Computed values

* Pb5Se3Te2 (space group C2/m), (100) surface, 6.4 Å film: vdW-DF theoretical minimum direct energy gap 0.847 eV